{"formula": "fluorinated m-ZrO2(-111) with 18.0 F/nm²", "case": "reaction Zr(CH3)4* → Zr vacancy + Zr(CH3)4(g) at a top Zr atom (originally bonded to 6 F; already out on the surface, 6.4 Å from its lattice site), 1.33 nm² cell of a rebuilt version of the surface", "xc": "RPBE//r2SCAN+rVV10", "remark": "not checked against measurements; the surface has many rebuilt forms, and lower ones may exist; the surface is metastable, as it has a lower form", "energy cost of releasing the etch product from the surface into the gas phase [eV]": -0.17}